zinc-blende AlP [F$\bar{4}$3m, #216], aluminum-site ruthenium (RuAl), q = +1, no scattering by free electrons or holes by PBEsol (partly with r²SCAN force constants) + T-matrix and Boltzmann transport (remark: the same calculation in r2SCAN missed its lab check on dopants that give free carriers; the defect's scattering is probably a little low) -> lattice heat conductivity for 1 × 10¹⁷ defects per cubic centimetre at 300 K 82.5 W/m-K, k$_{L}$ (300 K, defect conc. 1e18 cm⁻³) 80.9 W/m-K, κ$_{ph}$ (T = 300 K, n$_{def}$ = 1 × 10¹⁹ cm⁻³) 70.4 W/m-K, lattice thermal conductivity (LTC) with 1 × 10^20 defects/cm^3 at T = 300 K 41.6 W/m-K, lattice thermal conductivity at 300 K for a defect concentration of 1 × 10²¹ cm⁻³ 15.4 W/m-K
hexagonal La2O3 [P-3m1], Fe on La's site, charge +1, spin 3, about Cs symmetry, nucleus: O with 1 Fe at 1.91 Å and 3 La at 2.50 to 2.62 Å, 1.91 Å from the atom with the most spin by r²SCAN on HSE06 geometries (remark: in a test radical the isotropic part was over 25% off the all-electron value) -> ¹⁷O A$_{iso}$ -9.66 MHz, uniaxial hyperfine constant b of the oxygen-17 nucleus (A∥ = a + 2b) -0.97 MHz
second intermediate in the aqueous cleavage of the Si-O bond of Si(OH)2-O in the ring Si(OH)2O(SiH2O)4 (a cluster model of SiO2) by two HF, 3 further explicit waters, etchant at 1 mol/L, its parts already together, associative path; at this point: adduct by ωB97M-V/SMD//B3LYP-D4 -> Wiberg index of the scissile Si–O bond to the leaving group 0.41, partial charge on the central Si from IAO population analysis 1.92 e, IAO partial charge of the leaving oxygen atom -0.87 e, Si–F Wiberg index for the newly created bond 0.52
tetragonal (P42/nmc) Hf0.5Zr0.5O2 with La on 3.12% of the cation sites and H on 1.56% of the anion sites, stress-free, one quasi-random Zr16Hf15LaO63H cell by HSE06 on r²SCAN+rVV10 geometries (remark: not checked against measurements) -> calculated E$_{gap}$ (counting any defect levels) 5.63 eV
Ru(CH$_{3}$)Cl(CO)$_{3}$/RuAl(110) with mixed Al/Ru termination by RPBE//rev-vdW-DF2 (remark: the same calculation in rev-vdW-DF2 missed its lab check) -> reaction energy of formation from solid ruthenium and the gases CH$_{4}$, H$_{2}$O, HCl and H$_{2}$ 4.57 eV
glassy InGaZnO$_{4}$, Ga atom (bonded to 5 O; 3.64 Å from the defect) at an O vacancy holding one H (charge -1; as H on metal; the missing O was bonded to 1 In, 2 Ga and 1 Zn; nearest metals Zn at 1.9 Å, Ga at 1.9 Å, In at 2.5 Å, Ga at 2.9 Å and Ga at 3.1 Å) by HSE06 on r²SCAN geometries (remark: such values missed their lab check; a learned potential made the glass; it may ionize in a larger cell; metals trap two of the electrons, and in HSE06 such forms are almost never as stable as charge +1; includes a lasting rearrangement of the glass) -> gallium-71 quadrupolar coupling C_Q -6.2 MHz
Si–H oxidation in SiH(SiH$_{3}$)$_{2}$–H (Si cluster model) by H$_{2}$O$_{2}$(aq), multistep oxidation, 1 extra explicit water, 1 M etchant by DLPNO-CCSD(T)/CBS//B3LYP-D4 plus ωB97M-V/SMD solvation (remark: this method missed its lab check; the change with temperature is unreliable) -> log10 of the pseudo-first-order Eyring rate constant per bond in s⁻¹ at 80 °C and 1 mol/L etchant -12.3
tetragonal (P42/nmc) Hf0.25Zr0.75O2 with Ge on 3.12% of the cation sites, stress-free, one quasi-random Zr24Hf7GeO64 cell by DFT (LDA) (remark: the same calculation in r2SCAN+rVV10 missed its lab check) -> energy above the polar orthorhombic phase (Pca2_1) -4.2 meV per formula unit
unterminated 4H-SiC(11$\bar{2}$0) surface, Cl atom (bonded to Si, and to Si of the surface) of intact adsorbed SiMe3Cl, areal coverage of 0.93 per square nanometer by PBEsol ΔSCF on r²SCAN+rVV10 geometries (remark: its lab check passed, but had no case like this; at best metastable, as a reacted form is lower) -> Cl 2p3/2 binding energy (referenced to the vacuum level of the adsorbate-free surface, calibrated to one measured line) 205.72 eV
freestanding Hf$_{0.5}$Zr$_{0.5}$O$_{2}$ membrane with (101) faces and 6 cation layers, derived from the tetragonal P42/nmc polymorph, indexed on a 3.6 × 3.6 × 5.2 Å cell, Hf and Zr in alternate planes, bare, doped with 1 N for O and 1 F for O per 45 Å² cell, dopants in the middle layers by r²SCAN+rVV10 (remark: not checked against measurements; the doped film is only metastable; the k-mesh can miss a band edge) -> E$_{vac}$ − E$_{VBM}$ at the surface with the higher E$_{vac}$ 7.14 eV, ionization potential (IP) at the face with the lower vacuum level 6.98 eV, χ (face with higher E$_{vac}$) 2.82 eV, electron affinity of the surface with the lower vacuum level 2.66 eV, calculated E$_{gap}$ (counting any surface states) 4.32 eV
MoSSe (Se-Mo-S upward) sliding atop MoSSe (S-Mo-Se upward) from AbA BcB to AbA CaC stacking, out-of-plane pressure of 1 GPa, stacking labeled bottom to top, anions in uppercase by rev-vdW-DF2 (remark: the same calculation in r2SCAN+rVV10 missed its lab check; sensitive to the choice of valence shells) -> width of a shear stacking boundary according to the Frenkel-Kontorova model 3.34 nm
zero-bias MIM junction of FE ZrO$_{2}$(001) (Pca2_1) with Pt(110) on both sides, 8 cation planes thick, fcc Pt strained to fit the film, abrupt single-domain model, polarization counted from cubic fluorite, polarized from bottom to top, with one O moved from the film's outermost layer into the electrode at the top interface, one per 80 Å², neutral cell, planes counted from the interface that the polarization points away from by r²SCAN+rVV10 (remark: not checked against measurements; the electrode is strained by up to 5.3%; an electrode reconstructed; the defect may be spread over several sites) -> Fermi-level density of states of cation layer 7 0.0031 per eV per cation, Fermi-level density of states of cation layer 8 0.039 per eV per cation
F-43m AlAs containing 6.8×10²⁰ cm⁻³ of Si_Al defects (3.12% of Al sites), neutral dopants on a regular lattice, r2SCAN cell of the dopant-free crystal, SOC off by DFT (r2SCAN) (remark: the same calculation in HSE06 missed its lab check) -> optical effective mass for the same electron doping modeled by a rigid Fermi-level shift in the undoped host 0.409 m_e, unscreened plasma energy E$_{p}$ for an equal density of conduction electrons in the frozen band structure of the undoped crystal 1.52 eV
Ir(hfac)(CO)2 adsorbed on Ir(211) precovered with 7.7 NH per nm², 1.82 nm² cell, hfac: hexafluoroacetylacetonate by RPBE//rev-vdW-DF2 (remark: the same calculation in rev-vdW-DF2 missed its lab check on clean surfaces; an adsorbed state may be short-lived; it may split as it lands) -> adsorbate binding energy (negative = attractive) 0.59 eV
bare Pd(111), C atom (bonded to 2 O and C) of intact adsorbed acetic acid, coverage 0.95 per nm² by r²SCAN on r²SCAN+rVV10 geometries -> ground-state partial charge on C from Bader analysis 1.59 e, Bader charge of C with the core hole (hole charge included) 0.36 e, Bader electron gain ΔN of the adsorbate in response to core ionization (overestimates the transferred charge) 0.83
hydroxylated α-Al2O3(0001), with 15.3 bridging OH per nm², reaction O-H* + SnCl4 → O-SnCl3* + HCl (first ligand exchange), 1.37 nm² cell by r²SCAN+rVV10 -> highest occupied level of the slab relative to the vacuum level before the reaction -5.57 eV, lowest unoccupied orbital energy of the unreacted slab on the vacuum scale -0.60 eV, highest occupied level of the slab relative to the vacuum level after the reaction and removal of any gaseous product -7.13 eV, slab LUMO energy relative to vacuum after the reaction step (any gaseous product removed) -2.82 eV